Calculated properties

OH-terminated amorphous HfO₂ (6.7 OH nm⁻²), reaction [C3H4F3S]* + HfCl4 → Cl* + [C3H4F3S]HfCl3 at a full inhibitor layer of CF3C2H4SH (bound by CF3C2H4SH + OH* → C3H4SF3* + H2O; 3.3 per nm²), 1.19 nm² surface unit cell, gas-phase pressure of 10 Pa / transition-state theory on ωB97M-V//r2SCAN+rVV10 (remark: not checked against measurements; from a constrained structure, not a true saddle; in the adsorbed product the ligand only bridges to the surface; one patch of a glass that a learned potential made; the constraint may raise the top; the products lie above the transition state; the separated products may be too high; with estimated vibrations) / lg(r_net / s⁻¹) per site, competing pathways excluded, T = 150 °C 0.7 / lg(r_net / s⁻¹) per site, competing pathways excluded, T = 250 °C 3.4 / lg(r_net / s⁻¹) per site, competing pathways excluded, T = 350 °C 3.3
bare TaN(100) (cubic, distorted), tetrakis(ethylmethylamido)hafnium adsorbed, cell footprint 1.54 nm² / r2SCAN+rVV10 (remark: a structure isn't fully relaxed; the ideal slab's distortion is peculiar to this cell) / Δμ_z of the cell on adsorption, with z along the outward normal and positive meaning positive end outward 0.81 e Å / work function change upon adsorption -1.01 eV / shift in the adsorption energy due to zero-point vibrations 0.13 eV / adsorption entropy from harmonic vibrational frequencies at 250 °C and 1 bar -312 J/(mol K)
bare molybdenum(110), reaction [O]* + Mo(CO)6 → [O]Mo(CO)5* + CO at a full inhibitor layer of acetic acid (bound by AcOH → C2H3O* + O* + ½ H2; 3.9 per nm²), 1.54 nm² surface unit cell, gas-phase pressure of 10 Pa / transition-state theory on rev-vdW-DF2//r2SCAN+rVV10 (remark: not checked against measurements; from a constrained structure, not a true saddle; the top may be a constrained point on the way into the layer; with estimated vibrations) / Arrhenius activation energy of the reaction from the adsorbed state at 250 °C 1.00 eV / decadic logarithm of the rate coefficient in s⁻¹ for reaction out of the adsorbed state at 250 °C -0.7 / log10(k_rev/s⁻¹) at 250 °C 2.2 / lg of the reactive collision probability at the surface at 250 °C -13.9
hydroxylated (1̄11) surface of monoclinic ZrO₂, with 4.5 bridging OH groups per nm², tetrakis(dimethylamido)zirconium adsorbed on a full inhibitor layer of butanethiol (bound by BuSH + OH* → C4H9S* + H2O; 3.0 per nm²), 1.33 nm² surface unit cell, gas-phase pressure of 10 Pa / transition-state theory on ωB97M-V//r2SCAN+rVV10 (remark: not checked against measurements; with estimated vibrations) / log10(θ) at adsorption-desorption equilibrium for the intact molecule, 250 °C, reactions ignored -10.1
OH-terminated amorphous SiO₂ (4.1 OH nm⁻²), reaction O-H* + NiCp2 → O-Ni(C5H5)* + CpH (NiCp2 = bis(cyclopentadienyl)nickel) at a full inhibitor layer of (dimethylamino)trimethylsilane (bound by SiMe3(NMe2) + H* → SiC3H9* + C2H7N; 2.8 per nm²), 1.45 nm² surface unit cell, gas-phase pressure of 10 Pa / transition-state theory on r2SCAN+rVV10 (remark: not checked against measurements; one patch of a glass that a learned potential made; the slab has a lower form; with estimated vibrations) / Arrhenius activation energy of the reaction from the adsorbed state at 250 °C 2.64 eV / log₁₀ of the Arrhenius prefactor for the surface reaction starting from the adsorbed state, in s⁻¹, at 250 °C 12.3 / decadic logarithm of the rate coefficient in s⁻¹ for reaction out of the adsorbed state at 250 °C -13.1 / log10(k_rev/s⁻¹) at 250 °C 5.3 / lg of the reactive collision probability at the surface at 250 °C -25.1
pristine TiN(100), reaction [C4H7O]* + MoO2Cl2 → Cl* + [C4H7O]MoO2Cl* at a full inhibitor layer of butanal (bound by butanal → C4H7O* + ½ H2; 5.6 per nm²), 1.78 nm² surface unit cell, gas-phase pressure of 10 Pa / transition-state theory on r2SCAN+rVV10 (remark: not checked against measurements; from a constrained structure, not a true saddle; the top may be a constrained point on the way into the layer; with estimated vibrations) / lg(r_net / s⁻¹) per site, competing pathways excluded, T = 250 °C -6.6 / lg(r_net / s⁻¹) per site, competing pathways excluded, T = 400 °C -5.5
Si(100)-(2×1), with one H on each dimer atom, carrying the product of MoOF4 → MoOF4* (with new covalent bonds, with further changes of bonds), H2 adsorbed, 1.18 nm² surface unit cell, gas-phase pressure of 10 Pa / transition-state theory on optB88-vdW//r2SCAN+rVV10 (remark: not checked against measurements; the precursor's own reaction is doubtful) / log10(θ) at adsorption-desorption equilibrium for the intact molecule, 250 °C, reactions ignored -9.0
OH/H-terminated Si₀.₅Ge₀.₅(100) (Si-OH and Ge-H on every dimer, alternating from side to side along the row), reaction MoO2Cl2 → MoO2Cl* + Cl* (opening one of the surface's Si-Ge bonds), cell footprint 1.22 nm² / HSE06-D3(BJ)//r2SCAN+rVV10 (remark: not checked against measurements; a structure isn't fully relaxed; its electronic state is in doubt; one random arrangement of the alloy; other bonds change too) / ΔE_rxn (separated reactants → adsorbed products) -1.01 eV
(0001)-oriented hexagonal La₂O₃ with a hydroxyl-terminated surface carrying 10.0 OH sites per nm², tricarbonyl(trimethylenemethane)ruthenium adsorbed on a full inhibitor layer of aniline (bound by aniline + OH* → C6H6N* + H2O; 3.3 per nm²), cell footprint 1.20 nm² / transition-state theory on r2SCAN+rVV10 (remark: not checked against measurements; the slab has a lower form; the surface has many forms, and lower ones may exist; with estimated vibrations) / Arrhenius parameter E_a of molecular desorption at 250 °C 0.59 eV / log10 A (s⁻¹), molecular desorption, 250 °C 17.6 / log10 of the rate constant for non-dissociative desorption in s⁻¹ at 150 °C 10.5 / log10 of the rate constant for non-dissociative desorption in s⁻¹ at 250 °C 11.9 / log10 of the rate constant for non-dissociative desorption in s⁻¹ at 350 °C 12.8
pristine C54-TiSi₂(001), reaction [C2H3O2]* + Hf(NMe2)4 → NMe2* + [C2H3O2]Hf(NMe2)3* (Hf(NMe2)4 = tetrakis(dimethylamido)hafnium) at a full inhibitor layer of acetic acid (bound by AcOH → C2H3O2* + H*; 3.2 per nm²), less one molecule per cell,, 1.57 nm² surface unit cell, gas-phase pressure of 10 Pa / transition-state theory on optB88-vdW//r2SCAN+rVV10 (remark: not checked against measurements; an unconfirmed saddle; the slab has a lower form; with estimated vibrations) / decadic logarithm of the rate coefficient in s⁻¹ for reaction out of the adsorbed state at 250 °C -4.4
bare W(110), H2O adsorbed on a full inhibitor layer of butyltrihydroxysilane (bound by Si(nBu)(OH)3 → SiC4H11O3* + ½ H2; 5.4 per nm²), 1.48 nm² cell / rev-vdW-DF2//r2SCAN+rVV10 (remark: r2SCAN+rVV10 missed its lab check on layers' densities and losses; includes a rearrangement of the surface) / molecular E_ads, negative for exothermic adsorption -0.63 eV
bare Ru(0001), reaction Ru(acac)3 → C15H20O6Ru* + H* (by C-H scission; Ru(acac)3 = tris(acetylacetonato)ruthenium) at a full inhibitor layer of butanethiol (bound by BuSH → C4H9S* + ½ H2; 5.7 per nm²), 1.57 nm² cell / rev-vdW-DF2//r2SCAN+rVV10 (remark: not checked against measurements; a surface atom is drawn up, over an unknown barrier; from a constrained structure, not a true saddle) / TS energy relative to separated reactants 3.71 eV / transition-state energy relative to the adsorbed state 4.41 eV / increase in TS energy caused by the inhibitor, relative to the uninhibited surface, each at its best site 6.61 eV